Crystal; Space group; Case; Method; Remark; Result
Zr4RhCu; Cmmm; -; HISS; -; computed band gap 0.0 eV
V3B2; P4/mbm, tetragonal; -; r2SCAN; -; density of states within about 0.2 eV of the Fermi level 0.330 states/eV per atom
AgTlSe; Pnma; -; PBEsol; -; bulk modulus 54 GPa
LiCaCO3F; P-6m2, hexagonal; -; PBEsol; -; "lowest optical phonon at the zone centre (negative if imaginary) -272.3 cm⁻¹; mean electronic relative permittivity 2.450; long-wavelength refractive index (mean over directions) 1.565; birefringence (extraordinary less ordinary index) -0.143"
L12 PtNi3; -; biaxially strained by +0.5% in the (001) plane; PET-OMat-S (machine-learned potential); -; "energy relative to the unstrained cell 0.475 meV/atom; mean in-plane stress, positive in tension 1.244 GPa"
MgCdHg2Te4; I-42m; -; r2SCAN; -; electron effective mass 0.07 m_e
Rb3YCl6; R-3; -; PBEsol; doubtful; hole mass (harmonic mean over directions) 4.243 m_e
Cs3NbSe3Te; R3m, rhombohedral; -; r²SCAN+D3(BJ); -; formation energy -1.3 eV/atom